Computed values

Compound; System; Theory; Remark; Result
O vacancy with added F near the amorphous HfO2/amorphous InGa3Zn2O8 interface; 0.7 Å into the amorphous InGa3Zn2O8 from interface 1; HISS; "one site in one model; includes a wider rearrangement of the stack; not checked against measurements"; F binding energy at fixed charge state q = +1 (free-atom reference, positive = bound) 5.64 eV
a Si dangling bond (backed by three C) with added F near the interface of SiO2 on the polar faces of 4H-SiC; 0.8 Å into the 4H-SiC from interface 1, the Si face, (0001), of 4H-SiC against SiO2; HISS; "one site in one model; the site was built around H, so may be tight; a lower structure may be missing; not checked against measurements"; "F binding energy at fixed charge state q = 0 (free-atom reference, positive = bound) 6.02 eV; energy released on capture of an isolated fluorine atom from vacuum (E_F − E_V = 0 in 4H-SiC) 4.03 eV; energy cost of removing the bound F as a free atom with E_F at mid-gap of 4H-SiC 5.86 eV; binding energy relative to an isolated F atom with the Fermi level at the conduction band minimum of 4H-SiC (positive = bound) 5.89 eV"
a Ge dangling bond (backed by two Ge and one O) with added F near the interface of Al2O3 on Ge(001); 0.8 Å into the Ge from interface 1, the upper (001) face of Ge against Al2O3; HISS; "one site in one model; the site was built around H, so may be tight; a lower structure may be missing; the passivant also bonds to other atoms; not checked against measurements"; "F binding energy at fixed charge state q = 0 (free-atom reference, positive = bound) 5.10 eV; dissociation energy to release a free F atom with the Fermi level at the VBM of Ge (positive if bound) 5.10 eV; binding energy relative to an isolated F atom with the Fermi level at Ge midgap (positive = bound) 4.94 eV; E_b vs. free F atom (E_F = E_C of Ge, positive if bound) 4.47 eV"
O vacancy with added F near the amorphous Al2O3/amorphous In3GaZn2O8 interface; 0.6 Å into the amorphous In3GaZn2O8 from interface 2; r2SCAN; "one site in one model; a lower structure may be missing; not checked against measurements"; "binding energy with respect to atomic F (positive = exothermic binding) at E_F = E_V of amorphous In3GaZn2O8 5.11 eV; F binding energy with E_F at midgap of a-In3GaZn2O8 (free-atom reference, positive = bound) 5.70 eV; binding energy of F relative to a free F atom (positive if bound), Fermi level at the CBM of amorphous In3GaZn2O8 6.29 eV"
N_O with added F near the a-Al2O3/a-InGaZnO4 interface; 6.5 Å into the amorphous InGaZnO4 from interface 1; HISS; "one site in one model; includes a wider rearrangement of the stack; its depth differs with its charge; not checked against measurements"; "F binding energy at fixed charge state q = +3 (free-atom reference, positive = bound) 3.39 eV; F binding energy at fixed charge state q = +1 (free-atom reference, positive = bound) 3.37 eV"
oxygen vacancy complexed with fluorine in the vicinity of the interface of amorphous Al2O3 with bixbyite-type In2O3(001); 0.1 Å into the amorphous Al2O3 from interface 1; r2SCAN; "one site in one model; includes a wider rearrangement of the stack; not checked against measurements"; F binding energy at fixed charge state q = +1 (free-atom reference, positive = bound) 5.76 eV
SiO2 layer on Si(001); Si dangling bond (backed by three Si, a model of the Pb1 centre) with added F near the interface, 0.7 Å into the Si from interface 2; HISS; "one site in one model; the site was built around H, so may be tight; a lower structure may be missing; not checked against measurements"; "F binding energy at fixed charge state q = 0 (free-atom reference, positive = bound) 5.73 eV; dissociation energy to release a free F atom with the Fermi level at the VBM of Si (positive if bound) 5.73 eV; binding energy relative to an isolated F atom with the Fermi level at Si midgap (positive = bound) 5.73 eV; E_b vs. free F atom (E_F = E_C of Si, positive if bound) 5.61 eV"
O vacancy with added F near the amorphous HfO2/amorphous InGaZnO4 interface; 0.0 Å into the amorphous HfO2 from interface 1; HSE06; "one site in one model; includes a wider rearrangement of the stack; a lower structure may be missing; not checked against measurements"; "binding energy with respect to atomic F (positive = exothermic binding) at E_F = E_V of amorphous InGaZnO4 1.77 eV; F binding energy with E_F at midgap of a-InGaZnO4 (free-atom reference, positive = bound) 3.08 eV; binding energy of F relative to a free F atom (positive if bound), Fermi level at the CBM of amorphous InGaZnO4 4.39 eV"
near-interface Si DB (three Si back bonds) with extra F in Al2O3/Si(001); 0.6 Å into the Si from interface 2, the lower (001) face of Si against Al2O3; HSE06; "one site in one model; the site was built around H, so may be tight; a lower structure may be missing; not checked against measurements"; "F binding energy at fixed charge state q = 0 (free-atom reference, positive = bound) 5.77 eV; dissociation energy to release a free F atom with the Fermi level at the VBM of Si (positive if bound) 5.75 eV; binding energy relative to an isolated F atom with the Fermi level at Si midgap (positive = bound) 5.77 eV; E_b vs. free F atom (E_F = E_C of Si, positive if bound) 5.40 eV"
F-decorated O vacancy near the interface of amorphous SiO2 on amorphous InGaZnO4 (interface model 2); 6.4 Å into the amorphous InGaZnO4 from interface 2; HSE06; "one site in one model; includes a wider rearrangement of the stack; a lower structure may be missing; not checked against measurements"; "binding energy with respect to atomic F (positive = exothermic binding) at E_F = E_V of amorphous InGaZnO4 1.81 eV; F binding energy with E_F at midgap of a-InGaZnO4 (free-atom reference, positive = bound) 3.12 eV; binding energy of F relative to a free F atom (positive if bound), Fermi level at the CBM of amorphous InGaZnO4 4.43 eV"
an N dangling bond (backed by two Si) with added F near the interface of Si4O5N2 on Si(001); 3.7 Å into the amorphous Si4O5N2 from interface 2; HSE06; "one site in one model; the site was built around H, so may be tight; a lower structure may be missing; not checked against measurements"; "F binding energy at fixed charge state q = 0 (free-atom reference, positive = bound) 2.82 eV; dissociation energy to release a free F atom with the Fermi level at the VBM of Si (positive if bound) 2.78 eV; binding energy relative to an isolated F atom with the Fermi level at Si midgap (positive = bound) 2.21 eV; E_b vs. free F atom (E_F = E_C of Si, positive if bound) 1.65 eV"
O vacancy with added F near the amorphous Al2O3/amorphous InGaZn4O7 interface; 0.7 Å into the amorphous Al2O3 from interface 1; HSE06; "one site in one model; includes a wider rearrangement of the stack; a lower structure may be missing; not checked against measurements"; "binding energy with respect to atomic F (positive = exothermic binding) at E_F = E_V of amorphous InGaZn4O7 2.80 eV; F binding energy with E_F at midgap of a-InGaZn4O7 (free-atom reference, positive = bound) 4.03 eV; binding energy of F relative to a free F atom (positive if bound), Fermi level at the CBM of amorphous InGaZn4O7 5.27 eV"